Computed values

intermetallic LiTaRuPb (F-43m, cubic)
functional: WC
calculated band-gap energy: 0.79 eV

intermetallic SrMgZnGa2 (I-4m2, tetragonal), at 4 GPa
functional: HISS
calculated band-gap energy: 0.00 eV

NbWCN (Amm2, orthorhombic)
functional: HISS
calculated band-gap energy: 0.00 eV

SrCdF4 (I41/a)
functional: HSE06
calculated band-gap energy: 6.55 eV

Zn4SeS2Te (Cm, monoclinic)
functional: DD-RSH-CAM
calculated band-gap energy: 2.09 eV

MgAg4Sn (F-43m)
functional: HSE06
calculated band-gap energy: 0.00 eV

In2AlNAs2 (Cm, monoclinic)
functional: r2SCAN
calculated band-gap energy: 0.00 eV

Sr2Ca2Mg2P2BiSb (Cm)
functional: CAM-B3LYP+SOC
calculated band-gap energy: 3.64 eV

InAlO3 (R3m)
functional: HSE06
calculated band-gap energy: 3.91 eV

Au2SnS2Se (Cmc2_1, orthorhombic)
functional: HSE06
calculated band-gap energy: 2.22 eV

SnC2N2O2 (P-1, triclinic)
functional: HISS
calculated band-gap energy: 4.55 eV

GaNbO4 (gallium niobium oxide) (F-43m, cubic), -0.75% uniaxial strain along [110]
functional: HSE06
calculated band-gap energy: 6.57 eV